DFT results

LaAgGa<sub>2</sub>Al (I-4m2, #119) by PBEsol -> bulk modulus 87 GPa
YScIn2N4 (P4mm), +2% biaxial strain in the (001) plane, other dimensions held by SevenNet-l3i5+D3(BJ) (machine-learned potential) (remark: without LO-TO splitting) -> highest-frequency Γ mode without LO–TO splitting 595 cm^-1
PdSi<sub>2</sub> (Fm-3m, #225) by r2SCAN -> lowest zone-center optical phonon frequency (negative if imaginary) 246.9 cm^-1
LaIn2HgSi (I4mm) by r2SCAN+SOC -> V/N 25 Å^3/atom